Calculated properties

Formula; Case; Functional; d(Si–C) for the bond to the leaving group [angstrom]; Magnitude of the imaginary frequency ν‡ [cm^-1]
second transition state in the aqueous cleavage of the Si-C bond of Si(OSiH3)(OH)2-CH3 (a cluster model of a low-k organosilicate) by F⁻; "3 further explicit waters, etchant at 1 mol/L, associative path; at this point: Si-C breaks and H transfer"; B3LYP-D4/C-PCM; 2.526; 1152